Computed values

tetragonal Mn2Zr2CSi2 (I4/mmm, no. 139) by r2SCAN (remark: doubtful; without LO-TO splitting) → highest Γ-point phonon frequency 699 cm-1
tetragonal ordered TiSi0.5Ge0.5O4 (I-4m2, no. 119) by PBEsol (remark: without LO-TO splitting) → highest Γ-point phonon frequency 975 cm-1
Pb4CdSeTe4 (I4/mmm) by GFN1-xTB (tight binding) (remark: without LO-TO splitting) → highest Γ-point phonon frequency 166 cm-1
hexagonal Co4ZnGaN2 (P-6m2, no. 187) by PET-OMat-S (machine-learned potential) (remark: without LO-TO splitting) → highest Γ-point phonon frequency 543 cm-1
monoclinic C2N4O4S3 (C2/c, no. 15) by PET-OMAD-S+D3(BJ) (machine-learned potential) (remark: without LO-TO splitting) → highest Γ-point phonon frequency 1555 cm-1
tetragonal MgPd5Al2 (I4/mmm, no. 139) by PET-MAD-S 1.6 (machine-learned potential) (remark: without LO-TO splitting) → highest Γ-point phonon frequency 339 cm-1
Cu3Mg (Pm-3m) by EAM (force field) (remark: without LO-TO splitting) → highest Γ-point phonon frequency 340 cm-1
orthorhombic C8H10 (Pbca, no. 61), biaxially strained by -4.5% in the (100) plane by PET-OMat-S+D3(BJ) (machine-learned potential) (remark: doubtful: it relaxed to a cell whose proportions differ from the given one's by over 8%; without LO-TO splitting) → highest Γ-point phonon frequency 3362 cm-1